Calculated properties

(11-20)-oriented PdCu2Sn2 surface in P-6m2, 4.4 Å film / r²SCAN+SOC / near-Fermi-level density of states (DOS, window half-width ≈ 0.2 eV) 0.390 states/eV per atom
monoclinic Ba2BiSbO6, Ge-on-Bi substitution, 1 in 4 / HSE06 hybrid DFT / calculated largest eigenvalue gap in the neighborhood of the Fermi level 1.250 eV / calculated energy separation between the highest filled and lowest empty states 0.000 eV
(110)-oriented Tl2Pb2Se3 surface in C2/m, 8.2 Å film / HISS / electron affinity χ 3.14 eV
ZnGa2SnO6 in P-3m1, neutral antisite Sn on the Ga sublattice, 40-atom cell, from the pure elements / SevenNet-0 (machine-learned potential) / defect formation enthalpy ΔHf 1.72 eV
Y2GaTe in R-3m, Lu substituting for Y, 1 in 14 / DFT (PBEsol) / near-Fermi-level density of states (DOS, window half-width ≈ 0.4 eV) 0.451 states/eV per atom
Fe3Al2 in Fdd2 / r2SCAN meta-GGA / net magnetization 1.41 μB per atom
SrCaS2 in I41/amd / r2SCAN meta-GGA / hole effective mass (harmonic mean over directions) 0.545 m_0
Na3AuO2 in P42/mnm / DFT (PBEsol) / formation energy per atom -1.08 eV per atom
CaScAuTe3 in P21/m, (001) surface, 9.6 Å film / HSE06 hybrid DFT / ionisation energy 5.06 eV
Ba2HgSbBi in Cmc21, (100) surface, 7.4 Å film / HSE06 hybrid DFT / calculated electronic band gap 1.18 eV
V2Ti2MoC5 in R3m / SG4 / near-Fermi-level density of states (DOS, window half-width ≈ 0.4 eV) 0.452 states/eV per atom
(11-20)-oriented CaPtP surface in P63/mmc, 8.0 Å film / r2SCAN meta-GGA / calculated electronic band gap 0.00 eV
Ti3VTe8 in R-3m / rVV10 / compression modulus 30 GPa
(100)-oriented MnCo surface in Pmma, 7.8 Å film / CHGNet 0.3.0 (machine-learned potential) / specific surface energy 1.32 J/m2
HfSe3 (hafnium triselenide) in P21/m, Na-on-Hf substitution, 12.5% Na / r²SCAN+D3(BJ) / lattice parameter a 5.417 angstrom / lattice constant b 3.709 angstrom / lattice constant c 9.689 angstrom / ⟨d⟩ from the doped site to its 8 NNs 3.000 angstrom / lattice volume change on a per-atom basis 2.432 %
BaCrS2 in P4/nmm, Cu substituting for Cr, 1 in 8 / DFT (PBEsol) / total magnetic moment per cell 3.031 μ_B / largest on-site spin moment 3.032 μ_B
(100)-oriented TiTaCu surface in P4/nmm, 9.5 Å film / HSE06 hybrid DFT (remark: doubtful: it includes the strain energy of another functional's geometry) / specific surface energy 2.28 J/m2
ZrNb4VIr2 in P-4m2 / DFT-LDA (remark: doubtful: it includes the strain energy of another functional's geometry) / formation energy per atom -0.39 eV per atom
Nb2W in I4/mmm, (001) surface, 9.7 Å film / HSE06 hybrid DFT (remark: doubtful: it includes the strain energy of another functional's geometry) / specific surface energy 2.68 J/m2
Sr2MgIn3Al4 in P-4m2, Cd-on-Al substitution (site 1 of 3), 1 in 16 / DFT (PBEsol) / near-Fermi-level density of states (DOS, window half-width ≈ 0.4 eV) 0.289 states/eV per atom
PdTeI in P42/mmc, S-on-Te substitution, 1 in 8 / r2SCAN meta-GGA / lattice parameter a 7.941 angstrom / lattice constant c 5.661 angstrom / ⟨d⟩ from the doped site to its 4 NNs 2.612 angstrom / lattice volume change on a per-atom basis -1.606 %
Nb3Co4Ag in C2/m / DFT (PBEsol) / calculated electronic band gap 0.00 eV
Al2Te3 in Cc, Ge substituting for Al (site 2 of 2), 1 in 24 / r2SCAN meta-GGA / lattice parameter a 7.324 angstrom / lattice constant b 12.88 angstrom / lattice constant c 7.287 angstrom / ⟨d⟩ from the doped site to its 4 NNs 2.768 angstrom / lattice volume change on a per-atom basis 0.302 %
(10-10)-oriented Sc2Zn2O5 surface in P-3m1, 8.3 Å film / r2SCAN meta-GGA / mean distance to the closest neighbouring atom 1.995 angstrom / separation of the film's two opposite outermost atomic planes 7.184 angstrom / closest atom–atom distance 1.918 angstrom